transition-state theory on optB88-vdW//r²SCAN+rVV10 gives the reaction [C2H3O2]* + Mo(C6H6)2 → [C2H3O2]Mo(C6H6)* + C6H6 at a full inhibitor layer of acetic acid (bound by AcOH → C2H3O2* + ½ H2; 5.6 per nm²), less one molecule per cell, on bare TiN(100) (1.78 nm² cell, gas at 10 Pa) (remark: not checked against measurements; its electronic state is in doubt; with estimated vibrations) a −k_B d ln k_des/d(1/T) of the gaseous product at 250 °C of 0.42 eV and a log10(k_des/s⁻¹) of the gaseous product at 250 °C of 11.8.
RPBE//rev-vdW-DF2 gives CH3CCHC(ads) → CH2CCHC(ads) + H(ads) on the Co(0001) surface (remark: not checked against measurements) a ΔE_rxn (species adsorbed separately) of 0.14 eV.
r²SCAN+rVV10 predicts that the reaction Si-N + H2S → Si-SH + H-N of one molecule with one Si-N bond in amorphous Si3N4 (at one 1.82 Å bond picked for a low transition state, with the attacked Si bonded to 4 N, and the leaving N to 3 Si at angles of 90° and 134° to the bond) (remark: a learned potential made the glass; other bonds change too; the molecule is no longer intact at the start) has a zero-point vibrational energy correction for the pre-reactive complex with respect to the separated molecule and glass of 0.15 eV.
HSE06 predicts that erbium at the carbon position in 4H-carborundum (on the 2a site with 4 Si neighbours at a mean 1.89 Å) (remark: a further charge may be stable; a charge may not be stable; not checked against measurements) has a most positive thermodynamically stable charge state of 5 e.
HSE06 on r²SCAN geometries gives an O atom (bonded to 3 Ga; to 2 Ga and 1 Zn without the defect; 1.64 Å from the defect) at an O vacancy (charge +2; the missing O was bonded to 3 Ga; nearest metals Ga at 1.7 Å, Ga at 1.9 Å, Zn at 3.1 Å, Zn at 3.3 Å and Ga at 3.4 Å) in amorphous In-Ga-Zn oxide (In:Ga:Zn = 1:3:2) (remark: such values missed their lab check; a learned potential made the glass; includes a lasting rearrangement of the glass) a ¹⁷O quadrupole coupling C_Q (eQV_zz/h) of 6.37 MHz.
LAK on r²SCAN geometries gives the 24 Zn atoms in amorphous InGaZnO4 of low density (5.24 g/cm³) (defect-free, quenched sample 7) (remark: such values missed their lab check; a learned potential made the glass) a ⁶⁷Zn C_Q magnitude averaged over all sites of 23.5 MHz and a mean absolute ⁶⁷Zn C_Q of the 23 ZnO4 sites of 24.1 MHz.
ωB97M-V//PBE0-D3(BJ) gives the gas-phase reaction SbH2 → SbH + H a bond dissociation enthalpy at 298 K of 260.1 kJ mol⁻¹, a ΔG_r at 298 K and 1 bar of 233 kJ mol⁻¹, a ΔG_r at 500 K and 1 bar of 213 kJ mol⁻¹ and a ΔG_r at 700 K and 1 bar of 193 kJ mol⁻¹.
RPBE predicts that Cr3Si-type triniobium aluminide (remark: not checked against measurements; the lattice has imaginary phonons at 295 K in one or more functionals) has a Fermi surface area (both spin channels included) of 40.4 Å⁻², an average carrier speed at the Fermi level of 2.80 ×10⁵ m/s and a density of states at the Fermi level of 1.87 states/(eV atom).
HSE06 ΔSCF on r²SCAN+rVV10 geometries gives a C atom (in C3H7ClSi; bonded to 2 H, C and Si) of the adsorbed product of the step O-Si(nPr)Cl2* + H → O-Si(nPr)Cl* + HCl (earlier: Si(nPr)Cl3 binds at O-H and loses Cl as HCl) on silanol-terminated SiO2 (α-cristobalite, (101) face) with 4.9 single ≡Si–OH sites per nm² (coverage 0.61 per nm²) (remark: not checked against measurements; the product may have lower forms) a core-level C 1s binding-energy shift (relative to C bonded to 2 H, C and Si in gaseous Si(nPr)Cl3) of -0.66 eV.
rev-vdW-DF2//r²SCAN+rVV10 predicts that the reaction Ru(EtCp)(dmpd) → C14H19Ru* + H* (by C-H scission; Ru(EtCp)(dmpd) = (2,4-dimethylpentadienyl)(ethylcyclopentadienyl)ruthenium) on clean Ru(0001) (1.01 nm² cell) (remark: r2SCAN+rVV10 missed its lab check on barriers; a lower path may exist) has a transition-state energy referenced to the reactants at infinite separation of -1.16 eV.
PBE0-D3(BJ)//ωB97X-D3(BJ) gives the gas-phase ion-pair formation e⁻ + SiMe3(NiPr2) → SiMe2(NiPr2)⁺ + CH3⁻ + e⁻ (remark: not checked against measurements) a 0 K thermochemical limit for the reaction of 9.02 eV.
rev-vdW-DF2 gives the surface reaction cyclo[C(CH2CH3)(SiH)CHCHCHCH](ads) → EtCp(ads) + SiH(ads) on Ru/Si-terminated RuSi(110) (CsCl structure) a d(C–Si) at the transition state for the bond being cleaved of 2.53 Å, a rigid-slab imaginary frequency at the first-order saddle point, given as a positive number of 111 cm⁻¹, a net charge on the adsorbate at the saddle point (Bader partitioning) of 0.15 e and an E_ZPE(TS) − E_ZPE(IS) of -0.05 eV.
scalar-relativistic r²SCAN predicts that the isolated neutral Cd–Pt diatomic system (lowest electronic state found, spin-unrestricted) has a N_α − N_β at R = 0.4 Å of 2, a N_α − N_β at R = 0.45 Å of 2, a N_α − N_β at R = 0.5 Å of 2, a N_α − N_β at R = 0.6 Å of 0.00, a N_α − N_β at R = 0.7 Å of 0.00 and a N_α − N_β at R = 0.8 Å of 0.00.
PBE0-D3(BJ)//ωB97X-D3(BJ) gives dissociative ionization of gaseous SiHCl2I into SiHCl2 + I⁺ + 2 e⁻ by electron impact (remark: not checked against measurements) a 0 K thermochemical limit for the reaction of 13.47 eV.
r2SCAN predicts that the point defect V_{O} in m-hafnium oxide (on the O site with 4 Hf neighbours at a mean 2.20 Å, net spin 1 μB at charge +1 and 0 μB at charge 0, in a metastable form at charge +1) (remark: the host also self-traps holes; such values missed their lab check) has an emission FWHM at 0 K for hole capture in charge state 0 of 0.47 eV.
r²SCAN+rVV10 gives ZrO2 (polar orthorhombic, No. 29) doped with Lu and Nb on 3.12% and 3.12% of the cation sites respectively (stress-free, one quasi-random Zr30LuNbO64 cell, single domain, axis 1 the long one and 3 along the polarization as counted from fluorite) a clamped-ion contribution to the piezoelectric constant e33 of 0.66 C m⁻², an internal-strain term of e33 of -2.33 C m⁻² and an unrelaxed-ion elastic constant C33 of 422 GPa.